First-principles data

Task: estimate the GGA-PBEsol result for BiGa2LuO6 (P4/mmm) (fixed LuBiAl2O6 cell).
Answer: mean distance to the closest neighbouring atom 1.999 Å and mean distance between the gallium site and the 6 closest atoms 1.854 Å

Q: What does r²SCAN+rVV10 give for GeO4Zn3 (Cm) (fixed Sn3GeO4 cell)?
A: The mean distance to the closest neighbouring atom is 1.947 Å and the mean distance between the zinc site and the 4 closest atoms is 2.108 Å.

Q: What does PBE+D3(BJ) give for O5TaV (P2_1/m) (remark: doubtful: the cell's symmetry or starting geometry may have kept it from a lower structure)?
A: The mean distance to the closest neighbouring atom is 1.794 Å and the maximum first-shell bond length around oxygen is 2.112 Å.

Q: What does r2SCAN meta-GGA give for BaSi2 (R-3m) (on the lattice of CaSi2) (remark: doubtful: the cells may differ in a second way, such as a distortion that only some of them made, so their differences needn't come from the stated change)?
A: The mean distance to the closest neighbouring atom is 2.583 Å and the mean distance between the barium site and the 7 closest atoms is 3.131 Å.

Q: What does GGA-PBE give for NbW2Mo (Imm2) (+5.4% shear strain between [001] and [100])?
A: The mean distance to the closest neighbouring atom is 2.689 Å, the shortest W nearest-neighbour distance is 2.681 Å and the maximum first-shell bond length around tungsten is 2.868 Å.

Task: estimate the GGA-PBEsol result for AgOSY (Pmm2) (fixed KYOS cell).
Answer: mean distance to the closest neighbouring atom 2.279 Å and mean distance between the silver site and the 4 closest atoms 2.808 Å

Task: estimate the rev-vdW-DF2 result for HfPtSe4 (P-3m1) (ε_biax = -2.25% in the (0001) plane, all other strains zero).
Answer: mean distance to the closest neighbouring atom 2.583 Å, shortest Pt nearest-neighbour distance 2.508 Å and maximum first-shell bond length around platinum 2.508 Å

Q: What does GGA-PBEsol give for As2Cd2O7 (C2/m) (fixed Mg2As2O7 cell)?
A: The mean distance to the closest neighbouring atom is 1.739 Å and the mean distance between the cadmium site and the 6 closest atoms is 2.173 Å.

Q: What does GGA-PBEsol give for ordered Pt2Ge0.5Si0.5 (P-6m2) (fixed Ni4GeSi cell)?
A: The mean distance to the closest neighbouring atom is 2.331 Å and the mean distance between the Pt site and its first-shell neighbors is 2.529 Å.

Q: What does r2SCAN meta-GGA give for GeIr2Ni6Si7 (Pm) (ε_biax = +1% in the (001) plane, all other strains zero)?
A: The mean distance to the closest neighbouring atom is 2.321 Å, the shortest Ir nearest-neighbour distance is 2.343 Å and the maximum first-shell bond length around iridium is 2.910 Å.

Task: estimate the GGA-PBEsol result for B6La (Pm-3m) (fixed CaB6 cell).
Answer: mean distance to the closest neighbouring atom 1.846 Å and mean distance between the lanthanum site and the 24 closest atoms 3.034 Å

Q: What does GGA-PBEsol give for Te2V2O9 (Fdd2) (+3% biaxial strain in the (001) plane, other dimensions held)?
A: The mean distance to the closest neighbouring atom is 1.784 Å, the shortest Te nearest-neighbour distance is 1.888 Å and the maximum first-shell bond length around tellurium is 1.946 Å.